We ran PET-OMat-S (machine-learned potential) on HfZr5N8 (R-3m) and found that its bulk modulus K is 196 GPa.
When a (11$\bar{2}$0)-oriented surface of trigonal ordered Sc$_{0.5}$Al$_{0.5}$N (P3m1) (5.0 Å thick film) is calculated with GGA-PBE, the VBM depth below vacuum is 4.10 eV.
We ran DFT-LDA on a Mn-on-Nb substitution in rhombohedral ZrNbC$_2$ (R$\bar{3}$m) (1-in-7 replacement) (remark: doubtful: it includes the strain energy of another functional's geometry) and found that its substitutional energy is 2.96 eV.
We ran GGA-PBEsol on a Cl-on-Se substitution (site 3 of 3) in a sheet of Ta$_2$PdSe$_6$ (doped with 8.33% chlorine) (remark: doubtful) and found that its WF is 4.80 eV.